ZrHfGe2O8 (space group P422), +2.4% biaxial strain in the (001) plane
functional: HSE06@PBE
calculated electronic band gap: 5.43 eV

cubic BTO (space group Pm-3m), +2.25% shear strain between [001] and [110]
functional: PBEsol
directionally averaged hole effective mass (harmonic mean): 1.088 mₑ
energy relative to the unstrained structure: 2.534 meV per atom
stress in shear: 2.865 GPa

Ga2Pt4CuRe (space group R-3m)
functional: r²SCAN
remark: doubtful
magnetic moment per atom: 0.27 μB per atom

In3GaSe3S (space group P3m1)
functional: PBEsol+D3
directionally averaged hole effective mass (harmonic mean): 0.110 mₑ

hcp cobalt (space group P6_3/mmc), +0.8% biaxial strain in the (0001) plane
functional: PBEsol
relative change in the (0001) interplanar spacing: -0.414 %

AlGa2As3 (space group P3m1), -2.25% biaxial strain in the (0001) plane, other dimensions held
functional: rSCAN
average electron effective mass: 0.28 mₑ

AlGa2Sb3 (space group Imm2)
functional: PBE
volume: 30.1 Å³ per atom

Zr2TaN3 (space group I4/mmm), +4.5% uniaxial strain along [100]
functional: PBEsol
remark: doubtful
energy relative to the unstrained structure: 20.32 meV per atom

rutile stannic oxide, +3% uniaxial strain along [001], other dimensions held
functional: PBEsol
energy relative to the unstrained structure: 12.89 meV per atom
uniaxial normal stress (compression negative): 10.94 GPa

CdSnSeTe (space group P4/mmm)
functional: PET-OMAD-S (machine-learned potential)
E_f: -0.33 eV atom⁻¹

Sc2TaVO8 (space group I-4), -3% biaxial strain in the (001) plane
functional: r2SCAN+D3(BJ)
energy relative to the unstrained structure: 27.33 meV per atom
avg. in-plane stress (+ = tension): -14.33 GPa

Ga8Se7S (space group P3m1), -3.6% biaxial strain in the (0001) plane, other dimensions held
functional: HSE06@PBE
calculated smallest direct gap: 2.357 eV

Al3P3As8 (space group P-6)
functional: PBEsol
density of states within about 0.4 eV of the Fermi energy: 0.292 states/eV per atom

SnCuNi2 (space group F-43m), at 2 GPa
functional: PBE
density of states within about 0.2 eV of the Fermi energy: 0.567 states/eV per atom
avg. Fermi velocity v_F: 6.067 10⁵ m/s

CoNiO2 (space group R-3m), on the lattice of PtCoO2
functional: LAK
remark: doubtful
density of states within about 0.2 eV of the Fermi energy: 0.631 states/eV per atom
spin polarization ratio near the Fermi energy: -94.60 %

zinc-blende HfC (space group F-43m), +3% uniaxial strain along [001], other dimensions held
functional: PBEsol
mean nearest-neighbour distance: 2.193 angstrom
shortest C nearest-neighbour distance: 2.193 angstrom
longest C–X distance (X = first-shell neighbor): 2.193 angstrom